Calculated properties

At the r2SCAN level, Mn2 Mo1 O6 Sc1 [P1, triclinic] shows a maximum local magnetic moment of 3.99 Bohr magnetons, a Js of 0.00 T and an energy of the lowest non-ferromagnetic order relative to the ferromagnetic state of -27 meV per magnetic atom. According to r2SCAN+rVV10, K2 Pt1 Sb1 [Cmcm, orthorhombic] has a maximum local magnetic moment of 0.13 Bohr magnetons, a Js of 0.05 T, a magnitude of the spin polarisation P at the Fermi energy of 41 % and an energy of the lowest non-ferromagnetic order relative to the ferromagnetic state of 16 meV per magnetic atom. At the HSE06+D3 level, Tl2LuYO4 [P2/m] shows an enthalpy of formation of -2.51 eV per atom. According to r2SCAN, Al1 K1 S6 Si2 [P1, triclinic] has a net spin moment of 0.00 μ_B/atom.